Ga2Se5 in C2/c, no spin / r2SCAN+rVV10 / ΔEf: -0.5 eV per atom
Hf2Te in C2/m, no. 12, (001) face / DFT (r2SCAN) (remark: on (001), next to Hf) / DFT-r2SCAN reaction barrier for H2O dissociation from the adsorbed molecular precursor: 0.46 eV / final-state energy for H2O dissociation onto adjacent sites (r2SCAN): -2.37 eV / transition-state energy ETS for dissociative adsorption of H2O (r²SCAN): -0.324 eV
Fe8(AsO4)(PO4)7 in P1 / r2SCAN+U / atomic volume: 16 A^3/atom
Fe7O16Si4 in P21/c, no. 14 / r2SCAN+U / atomic volume: 11 A^3/atom